Task: estimate the DFT (LDA) result for ZrPdNiSn(110) surface (F-43m, no. 216) (t_film = 6.8 Å).
Answer: electron work function 4.4 eV

Task: estimate the DFT-r2SCAN result for a (10-10) film of Mo2GaC (≈8 Å thick, Ga → Al substitution at the outermost Ga sites).
Answer: electron work function 4.3 eV

Q: What does DFT-r2SCAN give for Co4Pt5Ni(110) surface (P4/mmm, no. 123) (t_film = 7.5 Å)?
A: The electron work function is 5.1 eV.

Task: estimate the r²SCAN+SOC result for Mg2La3Pt2AuIn(010) surface (Amm2, no. 38) (t_film = 19.7 Å).
Answer: electron work function 2.7 eV

Task: estimate the DFT-PBEsol result for ScHfZn2(110) surface (Fm-3m, no. 225) (t_film = 9.3 Å).
Answer: electron work function 4.1 eV

Q: What does DFT-r2SCAN give for IrNi2(001) surface (I4/mmm, no. 139) (t_film = 5.1 Å)?
A: The electron work function is 4.9 eV.

Q: What does DFT (LDA) give for PtCu2Al(010) surface (C2/m, no. 12) (t_film = 4.2 Å)?
A: The electron work function is 4.3 eV.

Q: What does DFT-PBEsol give for NiTi(001) surface (Pnma, no. 62) (t_film = 10.1 Å)?
A: The electron work function is 3.8 eV.

Task: estimate the HSE12s result for Ni6Ge2Si(10-10) surface (P-62m, no. 189) (t_film = 16.7 Å).
Answer: electron work function 4.9 eV

Task: estimate the DFT-HSE06 result for HfRu2Si2(100) surface (I4/mmm, no. 139) (t_film = 8.1 Å).
Answer: electron work function 4.9 eV

Task: estimate the DFT (LDA) result for a (10-10) film of Hf6ZnSn2 (approximately 13 Å thick, indexed in the unit cell of the ordered structure).
Answer: electron work function 4.3 eV

Task: estimate the HISS result for SrMg2Ag4(100) surface (I4/mmm, no. 139) (t_film = 14.3 Å).
Answer: electron work function 3.8 eV

Task: estimate the DFT-HSE06 result for HfPt2Cu(100) surface (I4/mmm, no. 139) (t_film = 7.9 Å).
Answer: electron work function 4.6 eV

Task: estimate the DFT-r2SCAN result for Zr4TaC4(100) surface (I4/m, no. 87) (t_film = 7.3 Å).
Answer: electron work function 3.3 eV

Task: estimate the WC result for the (10-10) surface of Y3Au2Ag3 (P-62m) (12.8 Å film).
Answer: electron work function 3.0 eV

Task: estimate the DFT-PBEsol result for HfFeP(100) surface (Pnma, no. 62) (t_film = 9.3 Å).
Answer: electron work function 4.8 eV